| crystal | system | functional | remark | quadrupole coupling C_Q of ⁶⁷Zn [MHz] |
|---|---|---|---|---|
| amorphous Ga-Zn oxide (Ga:Zn = 1:5) | Zn atom (bonded to 4 O at 1.89 to 2.01 Å), defect-free, quenched sample 3 | HSE06 on r2SCAN geometries | such values missed their lab check; a learned potential made the glass | -21.0 |